bilayer with Bi$_{2}$Te$_{2}$S on top of In2Se3-tet by r2SCAN+rVV10 with HSE06 band edges (remark: this method failed a lab check: barrier for holes) => VBM of the bottom layer relative to the top layer 0.136 eV
GaSe on BiTeBr by r2SCAN+rVV10 with HSE06 band edges (remark: this method failed a lab check: barrier for holes) => VBM of the bottom layer relative to the top layer -0.548 eV
HfSe3 on PtSe2 by r2SCAN+rVV10 with HSE06 band edges (remark: this method failed a lab check: barrier for holes) => VBM of the bottom layer relative to the top layer -0.098 eV
BiClTe on WSi2N4 by r2SCAN+rVV10 with HSE06 band edges (remark: this method failed a lab check: barrier for holes) => VBM of the bottom layer relative to the top layer 0.155 eV
BiBrTe on WSe2 by r2SCAN+rVV10 with HSE06 band edges (remark: this method failed a lab check: barrier for holes) => VBM of the bottom layer relative to the top layer 0.590 eV
bilayer with SbI$_{3}$ on top of PbFI by r2SCAN+rVV10 with HSE06 band edges (remark: this method failed a lab check: barrier for holes) => VBM of the bottom layer relative to the top layer -0.434 eV